According to r2SCAN on r2SCAN+rVV10 geometries, one H2O molecule in densified a-SiO2 (guest in the most stable position of one cell, its centre 1.6 Å from the nearest atom of the empty glass, nearest guest–host pair H–O at 1.64 Å) (remark: not checked against measurements; the glass is a bond-switching model) has an insertion energy (from the gas phase, negative when bound) of -0.45 eV.

According to PBEsol, polar orthorhombic (Pca21) Hf0.5Zr0.5O2 with Ce on 6.25% of the cation sites (Hf15Zr15Ce2O64 SQS supercell, one configuration, matched to the polar phase's (111) plane at -1% biaxial strain, own lowest-energy orientation) (remark: not checked against measurements) has a pseudocubic lattice parameter, shortest axis of 5.049 angstrom, a bpc (apc ≤ bpc ≤ cpc) of 5.074 angstrom and a longest edge of the pseudocubic cell of 5.231 angstrom.

At the r²SCAN level, Fe on Ti's site in TiSi2 [Fddd] (with a the shortest axis and c the longest) (remark: it's magnetic in only some functionals) shows a relaxation volume in a 192-site supercell of -6.6 Å^3, a d_min(defect–Si) of 2.49 angstrom, a QTAIM charge of the Fe defect atom of 0.14 e and an on-site magnetic moment of the Fe point defect, component along the net moment of the supercell of 2.02 μB.

At the transition-state theory on rev-vdW-DF2//r2SCAN+rVV10 level, the reaction WF6 → WF6* (between the inhibitors) at a full inhibitor layer of butanethiol (bound by BuSH → C4H9S* + ½ H2; 5.6 per nm²), less one molecule per cell, on clean TiN(100) (surface cell area 1.78 nm², p = 10 Pa) (remark: not checked against measurements; from a constrained structure, not a true saddle; the inhibitors move aside, over an unknown barrier; the product can fall back, so it assumes a further step that takes 1 s; the reference layer relaxed to a lower form; the top may be a constrained point on the way into the layer; with estimated vibrations) shows a log10 of the net rate per site in s⁻¹ at 250 °C, ignoring competing reactions of -3.5, a log10 of the net rate per site in s⁻¹ at 400 °C, ignoring competing reactions of -5.8 and a log10 of the net rate per site in s⁻¹ at 550 °C, ignoring competing reactions of -7.3.

According to r2SCAN-D4//ωB97X-D3(BJ), the gas-phase ligand-exchange reaction CoCl2 + AlH3 → CoHCl + AlH2Cl (remark: not checked against measurements) has a 298 K reaction enthalpy of 0.3 kJ mol⁻¹.

At the r2SCAN+rVV10 level, a C atom (bonded to 3 H and C) of intact adsorbed Si(nPr)Cl3 on bare Mo(110) (coverage 0.89 per nm²) (remark: at best metastable, as a reacted form is lower) shows a C-H bond length (min) of 1.09 angstrom, a longest C–H bond length of 1.10 angstrom, a length of the C–C bond of 1.52 angstrom and a height h above the top non-H atom of the adsorbate-free slab of 3.9 angstrom.

According to r2SCAN ΔSCF, a hydroxyl's O at interstitial H (charge -1; with two electrons trapped on metals) in a-InZnO (In:Zn = 5:1) (remark: a learned potential made the glass; most sites may ionize in a larger cell; most sites include a lasting rearrangement of the glass; most sites are probably less stable than at charge +1) has a 1-standard-deviation spread of the O 1s XPS chemical shift over 8 sites of 0.39 eV.

At the transition-state theory with Eckart tunneling on ωB97M-V//ωB97X-D3(BJ) level, the gas-phase proton-transfer reaction MoOF4 + N2H4 → MoO(NH2NH)F3 + HF (remark: this method missed its lab check on rates) shows a log10 k_HPL at 100 °C (k in cm³/molecule/s) of -14.9, a log10 k_HPL at 200 °C (k in cm³/molecule/s) of -14.8, a log10 k_HPL at 300 °C (k in cm³/molecule/s) of -14.8 and a log10 k_HPL at 400 °C (k in cm³/molecule/s) of -14.7.